Computed values

PbCa<sub>2</sub>Br<sub>6</sub> (C2/m) was studied in r2SCAN+rVV10 shifted to the HSE06 gap, where its refractive index extrapolated to infinite wavelength equals 1.93, its electronic dielectric constant equals 3.71, its n(589 nm) equals 1.99, its static electronic birefringence equals 0.069, its birefringence (λ = 589 nm) equals 0.077 and its Abbe number V<sub>d</sub> equals 22.

Within r2SCAN shifted to the HSE06 gap, SnGeO<sub>4</sub> (Cmmm) is found to have a refractive index extrapolated to infinite wavelength of 1.94, an electronic dielectric constant of 3.77, a n(589 nm) of 1.98, a static electronic birefringence of 0.079, a birefringence (λ = 589 nm) of 0.073 and an Abbe number V<sub>d</sub> of 36.

Within r2SCAN+rVV10 shifted to the HSE06 gap, SmPSe4 (P-1) is found to have a refractive index extrapolated to infinite wavelength of 2.54, an electronic dielectric constant of 6.44, a n(589 nm) of 2.76, a static electronic birefringence of 0.187, a birefringence (λ = 589 nm) of 0.229 and a direct absorption onset at α = 1 μm⁻¹ of 2.47 eV.

Sr<sub>3</sub>Tl<sub>2</sub>Br<sub>8</sub> (C2/m) was studied in r2SCAN shifted to the HSE06 gap + spin-orbit coupling, where its refractive index extrapolated to infinite wavelength equals 1.79, its electronic dielectric constant equals 3.21, its n(589 nm) equals 1.84, its static electronic birefringence equals 0.018, its birefringence (λ = 589 nm) equals 0.022 and its Abbe number V<sub>d</sub> equals 23.